{"formula": "Ni (nickel)", "case": "(111)-oriented surface, 10.2 Å film", "xc": "PBE", "surface energy per unit area [J m⁻²]": 1.91, "observed": "Ni (Fm-3m): mean surface energy = 2.28 J/m²"}
{"formula": "orthorhombic dicalcium stannide (001) surface", "case": "4.8 Å film", "xc": "optB88-vdW", "remark": "doubtful: it includes the strain energy of another functional's geometry", "surface energy per unit area [J m⁻²]": 0.88}
{"formula": "hexagonal WN (tungsten mononitride)", "sg": "P6₃mc, hexagonal", "case": "(10-10)-oriented surface, 5.0 Å film", "xc": "PBEsol", "surface energy per unit area [J m⁻²]": 1.39}
{"formula": "rutile VO2", "sg": "P42/mnm", "case": "(100) surface, 4.5 Å film", "xc": "LDA", "surface energy per unit area [J m⁻²]": 1.24}
{"formula": "Cd2HgS2Se", "sg": "P3m1", "case": "(11-20) surface, 4.3 Å film", "xc": "PET-OMat-S (machine-learned potential)", "surface energy per unit area [J m⁻²]": 0.20}
{"formula": "orthorhombic molybdenum digermanide (010) surface", "case": "3.5 Å film", "xc": "PBE", "surface energy per unit area [J m⁻²]": 1.60}
{"formula": "tetragonal CrSi₂ (chromium disilicide)", "sg": "I4/mmm, tetragonal", "case": "(110)-oriented surface, 4.3 Å film", "xc": "PBE", "remark": "doubtful: it includes the strain energy of another functional's geometry", "surface energy per unit area [J m⁻²]": 1.92}
{"formula": "orthorhombic divanadium pentoxide (010) surface", "sg": "Pmmn, orthorhombic", "case": "17.3 Å film", "xc": "SevenNet-0 (machine-learned potential)", "surface energy per unit area [J m⁻²]": 0.55}
{"formula": "monoclinic HfZrO₄ (hafnium zirconate)", "sg": "P2₁/c, monoclinic", "case": "(001)-oriented surface, 5.4 Å film", "xc": "PBE", "surface energy per unit area [J m⁻²]": 1.19}
{"formula": "In4AlP3Sb2", "sg": "R3m", "case": "(010) surface, 8.6 Å film", "xc": "PBE", "remark": "doubtful: it includes the strain energy of another functional's geometry", "surface energy per unit area [J m⁻²]": 0.46}
{"formula": "C38-type manganese aluminum germanide (100) surface", "case": "7.8 Å film", "xc": "PBE", "surface energy per unit area [J m⁻²]": 1.37}
{"formula": "hexagonal NbCrGe (10-10) surface", "sg": "P-62m, hexagonal", "case": "5.8 Å film", "xc": "revPBE", "remark": "doubtful: it includes the strain energy of another functional's geometry", "surface energy per unit area [J m⁻²]": 2.28}